First-principles data

With PET-MAD (a learned potential), we obtain for Si hopping along Si¹⁺-O-Si³⁺ at a Si(110)/SiO2 interface, model D (across 25: Si-O-Si 152°) a formation energy relative to the atom in crystalline Si of 2.71 eV and an energy change in the hop of 0.807 eV.